{"compound": "BaTaH7", "space_group": "P2_1", "method": "r²SCAN shifted to the HSE06 gap", "static refractive index n(0)": 2.25, "high-frequency dielectric constant": 5.04, "RI at 589 nm": 2.43, "long-wavelength Δn": 0.340, "birefringence (λ = 589 nm)": 0.572, "photon energy at which the direct absorption coefficient reaches 1 μm⁻¹ [eV]": 2.57}
{"compound": "MgCo2Mn2O8", "space_group": "Imm2", "method": "r²SCAN+U shifted to the HSE06 gap", "photon energy at which the direct absorption coefficient reaches 1 μm⁻¹ [eV]": 3.45, "calculated absorption onset relative to the band gap [eV]": 0.28, "photon energy at which the direct absorption coefficient reaches 10 μm⁻¹ [eV]": 3.81, "linear absorption coefficient (direct transitions, 589 nm) [per μm]": 0.00, "maximum theoretical PV efficiency for a 0.5-micrometer-thick absorber (direct absorption only) [%]": 1.4}
{"compound": "TiRh3", "space_group": "P6_3/mmc", "method": "r²SCAN", "worst-axis resistivity scaling figure of merit ρ_0 × λ [×10⁻¹⁶ Ω m²]": 9.86}
{"compound": "CaLaH5", "space_group": "I4_1md", "method": "r²SCAN", "absolute value of eQV_zz/h at the lanthanum nucleus [MHz]": 26.2, "highest NQR transition frequency for La [MHz]": 5.50}
{"compound": "YZr2Zn6", "space_group": "P6/mmm", "method": "r²SCAN", "Y 4d projected DOS at the Fermi level (states/eV per Y atom)": 0.84, "Zr 4d projected DOS at the Fermi level (states/eV per Zr atom)": 1.08, "Zn 3d projected DOS at the Fermi level (states/eV per Zn atom)": 0.014}
{"compound": "LiClO4", "space_group": "Pnma", "method": "r²SCAN", "average Li Bader charge [e]": 0.93, "average Cl Bader charge [e]": 3.44, "average O Bader charge [e]": -1.09}
{"compound": "Mn2NbSi", "space_group": "Fm-3m", "method": "r²SCAN", "lightness (L*)": 75, "CIELAB a* (+ red, − green)": -2, "yellowness (b*)": -4, "CIELAB chroma": 4}
{"compound": "NbV2Rh3", "space_group": "P4/mmm", "method": "r²SCAN", "largest local spin moment inside an integration sphere [Bohr magnetons]": 1.03}
{"compound": "Rb2MgGeCl6", "space_group": "Fm-3m", "method": "r²SCAN+rVV10", "volume per atom [Å³/atom]": 26}
{"compound": "YNi3ZnB", "space_group": "P6/mmm", "method": "r²SCAN", "V_zz at the Zn nucleus [×10²¹ V/m²]": -5.36, "asymmetry parameter η of the Zn EFG tensor": 0.00, "absolute value of eQV_zz/h at the zinc nucleus [MHz]": 15.8, "highest NQR transition frequency for Zn [MHz]": 4.74, "V_zz at the B nucleus [×10²¹ V/m²]": -0.23, "asymmetry parameter η of the B EFG tensor": 0.00}
{"compound": "U6Co", "space_group": "I4/mcm", "method": "r²SCAN", "μ_Co [Bohr magnetons]": -0.11}
{"compound": "Tl2Sc2SnSe6", "space_group": "C2/m", "method": "r²SCAN+rVV10", "calculated minimum vertical gap between the valence and conduction bands [eV]": 0.65, "calculated band gap with SOC [eV]": 0.22}
{"compound": "Cu2GaTeSe2", "space_group": "Cc", "method": "r²SCAN", "NN Cu–Se separation [Å]": 2.37, "NN Ga–Se separation [Å]": 2.42, "NN Cu–Te separation [Å]": 2.52}
{"compound": "Nb4AuAl", "space_group": "Cmmm", "method": "r²SCAN", "Nb 4d projected DOS at the Fermi level (states/eV per Nb atom)": 0.87, "Au 5d projected DOS at the Fermi level (states/eV per Au atom)": 0.14, "Al 3p projected DOS at the Fermi level (states/eV per Al atom)": 0.36}
{"compound": "Sc3Ag2In3", "space_group": "P-62m", "method": "r²SCAN", "worst-axis resistivity scaling figure of merit ρ_0 × λ [×10⁻¹⁶ Ω m²]": 23.7}
{"compound": "ZrTa2NbB4", "space_group": "Pmm2", "method": "r²SCAN", "bulk modulus K [GPa]": 256}
{"compound": "MnScAlS4", "space_group": "Imma", "method": "r²SCAN shifted to the HSE06 gap", "static refractive index n(0)": 2.48, "high-frequency dielectric constant": 6.13, "RI at 589 nm": 2.67, "long-wavelength Δn": 0.049, "birefringence (λ = 589 nm)": 0.067, "photon energy at which the direct absorption coefficient reaches 1 μm⁻¹ [eV]": 2.38}
{"compound": "Ag3BiF8", "space_group": "P2", "method": "r²SCAN", "mean Ag Bader volume [Å³]": 18.3, "mean Bi Bader volume [Å³]": 18.7, "mean F Bader volume [Å³]": 15.9}
{"compound": "Ta4FeC2", "space_group": "Cmcm", "method": "r²SCAN", "plasma frequency [eV]": 3.14, "Fermi velocity v_F (rms) [×10⁵ m/s]": 3.46, "bulk resistivity × electron mean free path [×10⁻¹⁶ Ω m²]": 19.3, "plasma frequency along the direction where it is lowest [eV]": 2.62, "plasma frequency along the direction where it is highest [eV]": 3.66, "ρλ product along the best axis [×10⁻¹⁶ Ω m²]": 15.0}
{"compound": "AgTeSe2", "space_group": "I4/mmm", "method": "r²SCAN", "worst-axis resistivity scaling figure of merit ρ_0 × λ [×10⁻¹⁶ Ω m²]": 10.7}
{"compound": "Zn2GaSn", "space_group": "I-42d", "method": "r²SCAN", "wavelength at the reflectance minimum [nm]": 700, "R_min at the reflectivity dip [%]": 65}
{"compound": "BaSrAg2P2", "space_group": "P-3m1", "method": "r²SCAN+rVV10 shifted to the HSE06 gap", "static refractive index n(0)": 3.22, "high-frequency dielectric constant": 10.4, "RI at 589 nm": 4.13, "long-wavelength Δn": 0.463, "birefringence (λ = 589 nm)": 0.380, "photon energy at which the direct absorption coefficient reaches 1 μm⁻¹ [eV]": 1.12}
{"compound": "Rb2TlInCl6", "space_group": "P21/c", "method": "r²SCAN+rVV10", "calculated lowest direct bandgap including spin-orbit interaction [eV]": 3.54}
{"compound": "Ba4Zn3F14", "space_group": "P-62m", "method": "r²SCAN shifted to the HSE06 gap", "static refractive index n(0)": 1.52, "high-frequency dielectric constant": 2.32, "RI at 589 nm": 1.53, "long-wavelength Δn": 0.002, "birefringence (λ = 589 nm)": 0.002, "Abbe number V_d": 93}